{"compound": "ordered Mg₀.₂Hg₀.₈Se", "space_group": "I4̄", "method": "PBEsol", "lowest zone-centre optic mode frequency (negative when imaginary) [cm^-1]": 23.34}
{"compound": "Al₃B₂As₅", "space_group": "Imm2", "method": "PET-MAD-S 1.6 (machine-learned potential)", "lowest zone-centre optic mode frequency (negative when imaginary) [cm^-1]": 85.80}
{"compound": "Al₂AgLiS₄", "space_group": "I4̄", "system": "in the unit cell of LiAgAl₂Se₄", "method": "HSE06", "lowest zone-centre optic mode frequency (negative when imaginary) [cm^-1]": 52.59}
{"compound": "TlBi₂O₄F", "space_group": "C2/m", "method": "r²SCAN", "lowest zone-centre optic mode frequency (negative when imaginary) [cm^-1]": 50.76, "mean clamped-ion dielectric constant": 5.912, "zero-frequency electronic refractive index (directional average)": 2.432}
{"compound": "AgCuMn2O4", "space_group": "P-6m2", "method": "PBEsol", "remark": "not the ground state", "lowest zone-centre optic mode frequency (negative when imaginary) [cm^-1]": 45.86}
{"compound": "SnZn₂SiSbAs₃", "space_group": "P1", "method": "r²SCAN", "lowest zone-centre optic mode frequency (negative when imaginary) [cm^-1]": 66.14}
{"compound": "Ni₇Ag", "space_group": "P4/mmm", "system": "in the unit cell of AgCu₇", "method": "PBEsol", "lowest zone-centre optic mode frequency (negative when imaginary) [cm^-1]": 68.65}
{"compound": "wurtz-stannite Cu₂ZnSiS₄", "method": "r²SCAN", "lowest zone-centre optic mode frequency (negative when imaginary) [cm^-1]": 65.60}
{"compound": "Bi₃Cs₃Te₂SSe₃", "space_group": "Cm", "method": "HSE06", "lowest zone-centre optic mode frequency (negative when imaginary) [cm^-1]": 26.53}
{"compound": "ZnSbS₃", "space_group": "C2/m", "method": "PET-MAD-S 1.6+D3(BJ) (machine-learned potential)", "lowest zone-centre optic mode frequency (negative when imaginary) [cm^-1]": 33.81}
{"compound": "TaZr₅", "space_group": "P6̄2m", "method": "PBEsol", "lowest zone-centre optic mode frequency (negative when imaginary) [cm^-1]": 29.13}
{"compound": "Y3Co2Zn", "space_group": "P4/mmm", "method": "MACE-MPA-0 (machine-learned potential)", "lowest zone-centre optic mode frequency (negative when imaginary) [cm^-1]": 62.38}
{"compound": "gamma-gallium monoselenide", "space_group": "R3m", "method": "PET-OMAD-S+D3(BJ) (machine-learned potential)", "lowest zone-centre optic mode frequency (negative when imaginary) [cm^-1]": 49.37}
{"compound": "Cs2Ti2O5", "space_group": "C2/m", "method": "r2SCAN+D3(BJ)", "lowest zone-centre optic mode frequency (negative when imaginary) [cm^-1]": 50.65, "mean clamped-ion dielectric constant": 3.619, "zero-frequency electronic refractive index (directional average)": 1.902}
{"compound": "CdGa₂O₄ (cadmium gallium oxide)", "space_group": "P4̄2m", "method": "GFN1-xTB (tight binding)", "lowest zone-centre optic mode frequency (negative when imaginary) [cm^-1]": 55.98}
{"compound": "AlB₄P₃As₂", "space_group": "R3m", "system": "at 6 GPa", "method": "r²SCAN", "lowest zone-centre optic mode frequency (negative when imaginary) [cm^-1]": 89.12}
{"compound": "Cu3Au2Sn", "space_group": "C2/m", "system": "-1% biaxial strain in the (010) plane", "method": "r²SCAN", "lowest zone-centre optic mode frequency (negative when imaginary) [cm^-1]": 68.02}
{"compound": "PdRh₂Co", "space_group": "I4̄m2", "method": "r²SCAN", "lowest zone-centre optic mode frequency (negative when imaginary) [cm^-1]": 147.7}
{"compound": "Sn₂NiPd", "space_group": "P4/mmm", "method": "PBEsol", "lowest zone-centre optic mode frequency (negative when imaginary) [cm^-1]": 72.53}
{"compound": "RuW₂NbC₄", "space_group": "Cmm2", "method": "PET-OMat-S (machine-learned potential)", "lowest zone-centre optic mode frequency (negative when imaginary) [cm^-1]": 166.6}
{"compound": "Ca₃WO₆ (tricalcium tungstate)", "space_group": "C2/m", "system": "under uniaxial strain of -1.5% in the [100] direction", "method": "r²SCAN", "lowest zone-centre optic mode frequency (negative when imaginary) [cm^-1]": 16.99, "mean clamped-ion dielectric constant": 4.046, "zero-frequency electronic refractive index (directional average)": 2.011}
{"compound": "Cr₃Si (trichromium silicide)", "space_group": "Pm3̄n", "system": "-3% biaxial (111) strain at constant perpendicular cell length", "method": "PET-OMAD-S (machine-learned potential)", "lowest zone-centre optic mode frequency (negative when imaginary) [cm^-1]": 235.4}
{"compound": "Mg2GeO4", "space_group": "Fd-3m", "system": "+1.5% uniaxial strain along [001]", "method": "vdW-DF2", "lowest zone-centre optic mode frequency (negative when imaginary) [cm^-1]": 195.0}
{"compound": "ordered In₀.₅Ga₀.₅Ni", "space_group": "P4/mmm", "method": "HSE06", "lowest zone-centre optic mode frequency (negative when imaginary) [cm^-1]": 108.3}